First-principles data

Task: estimate the AM05 result for As3Ca2Cs5 [I4/mmm].
Answer: energy of formation -0.7 eV per atom

Q: What does r2SCAN+rVV10 give for ClLa5Sn3 [P6_3/mcm] (remark: doubtful: it includes the strain energy of another functional's geometry)?
A: The energy of formation is -1.3 eV per atom.

Task: estimate the DFT (PBEsol) result for Zn3STe2 [Cm] (remark: doubtful: it includes the strain energy of another functional's geometry).
Answer: energy of formation -0.5 eV per atom

When ZnO (P63mc) is measured, the formation enthalpy is -1.803 eV/atom (powder, 298 K, inactive, BET 0.5 m2/g).
Q: What does DFT (PBEsol) give for wurtzite ZnO [P63mc] (remark: doubtful: it includes the strain energy of another functional's geometry)?
A: The energy of formation is -1.5 eV per atom.

Task: estimate the DFT (PBE) result for GeNa4O6Si [Cm].
Answer: energy of formation -2.1 eV per atom

Q: What does DFT-LDA give for AsIn3PSb [Imm2]?
A: The energy of formation is -0.1 eV per atom.

Task: estimate the DFT (PBEsol) result for Ge2Pd3Pt3Si [Pm].
Answer: energy of formation -0.6 eV per atom

Q: What does DFT-LDA give for S3SeTa2Te4W2 [P3m1] (remark: doubtful: it includes the strain energy of another functional's geometry)?
A: The energy of formation is -0.5 eV per atom.

Q: What does PET-MAD-S 1.6 (machine-learned potential) give for Cd2S4SeZn3 [R3m]?
A: The energy of formation is -0.9 eV per atom.

Task: estimate the DFT (PBEsol) result for CaPbTi2O6 [Pmm2].
Answer: energy of formation -2.8 eV per atom

Task: estimate the PET-OMAD-S (machine-learned potential) result for Pd4Se3Te5 [R3].
Answer: energy of formation -0.3 eV per atom

Task: estimate the DFT (PBE) result for CuGeN4Sc2 [P-6m2] (remark: doubtful: it includes the strain energy of another functional's geometry).
Answer: energy of formation -0.5 eV per atom